Computed values

When the (211) antiperovskite Ca3BiN surface is calculated with r²SCAN, the E_surf is 1.02 J/m2. We ran r2SCAN+U on triclinic V4O5F7 in P1 and found that its shear modulus is 49 GPa and its Young modulus is 100 GPa. When the (011) monoclinic LiYO2 surface is calculated with r²SCAN, the E_surf is 0.93 J/m2. We ran r²SCAN on monoclinic BeSiAsP in Cc and found that its volume per atom is 17.8 Å^3/atom.